Computed values

r²SCAN gives GaTiSc$_2$N [P4/mmm, no. 123] an elastic constant C$_{11}$ of 253 GPa, an elastic constant C$_{12}$ of 37.7 GPa, an elastic constant C$_{13}$ of 71.2 GPa, an elastic constant C$_{33}$ of 298 GPa, an elastic constant C$_{44}$ of 83.2 GPa and an elastic constant C$_{66}$ of 79.3 GPa.

r²SCAN predicts that MgIn2F4 [C2/c] has an elastic constant C$_{46}$ of 0.0 GPa.

r2SCAN+U predicts that SrMnF5 [C2/c] (remark: elastically unstable) has an elastic constant C$_{46}$ of -2.2 GPa.

r2SCAN+rVV10 predicts that ScCuTe$_2$ [C2/m, no. 12] has an elastic constant C$_{44}$ of 25.9 GPa, an elastic constant C$_{55}$ of 26.7 GPa, an elastic constant C$_{66}$ of 36.1 GPa, an elastic constant C$_{15}$ of 6.0 GPa, an elastic constant C$_{25}$ of -5.4 GPa and an elastic constant C$_{35}$ of -3.2 GPa.

r²SCAN gives Cu$_2$PuO$_{10}$P$_2$ [C2/m, no. 12] an elastic constant C$_{11}$ of 109 GPa, an elastic constant C$_{12}$ of 84.1 GPa, an elastic constant C$_{13}$ of 48.4 GPa, an elastic constant C$_{22}$ of 196 GPa, an elastic constant C$_{23}$ of 53.8 GPa and an elastic constant C$_{33}$ of 173 GPa.

r²SCAN predicts that Na$_2$S$_4$O$_6$·2H$_2$O [C2, no. 5] has an elastic constant C$_{46}$ of 0.6 GPa.

r²SCAN predicts that AlNi$_3$Y$_2$Si$_4$ [P$\bar{4}$m2, no. 115] has an elastic constant C$_{11}$ of 237 GPa, an elastic constant C$_{12}$ of 59.9 GPa, an elastic constant C$_{13}$ of 111 GPa, an elastic constant C$_{33}$ of 206 GPa, an elastic constant C$_{44}$ of 89.6 GPa and an elastic constant C$_{66}$ of 69.7 GPa.

r²SCAN predicts that Ni$_7$Ge$_4$ [Imm2, no. 44] has an elastic constant C$_{11}$ of 293 GPa, an elastic constant C$_{12}$ of 102 GPa, an elastic constant C$_{13}$ of 177 GPa, an elastic constant C$_{22}$ of 279 GPa, an elastic constant C$_{23}$ of 101 GPa and an elastic constant C$_{33}$ of 295 GPa.

r²SCAN predicts that In$_3$Pd$_{12}$Mn [P4/mmm, no. 123] has an elastic constant C$_{11}$ of 190 GPa, an elastic constant C$_{12}$ of 144 GPa, an elastic constant C$_{13}$ of 149 GPa, an elastic constant C$_{33}$ of 188 GPa, an elastic constant C$_{44}$ of 74.9 GPa and an elastic constant C$_{66}$ of 68.5 GPa.

r²SCAN gives Cu$_2$CeBa$_2$S$_5$ [C2/m, no. 12] an elastic constant C$_{11}$ of 80.1 GPa, an elastic constant C$_{12}$ of 39.8 GPa, an elastic constant C$_{13}$ of 41.2 GPa, an elastic constant C$_{22}$ of 113 GPa, an elastic constant C$_{23}$ of 24.1 GPa and an elastic constant C$_{33}$ of 90.5 GPa.

r²SCAN gives CrCuCaS$_3$ [P2$_1$/m, no. 11] an elastic constant C$_{11}$ of 85.9 GPa, an elastic constant C$_{12}$ of 39.3 GPa, an elastic constant C$_{13}$ of 57.3 GPa, an elastic constant C$_{22}$ of 165 GPa, an elastic constant C$_{23}$ of 41.3 GPa and an elastic constant C$_{33}$ of 134 GPa.

r2SCAN+rVV10 gives AgLaCaTeSe$_2$ [Cmcm, no. 63] an elastic constant C$_{44}$ of 1.2 GPa, an elastic constant C$_{55}$ of 20.4 GPa and an elastic constant C$_{66}$ of 20.9 GPa.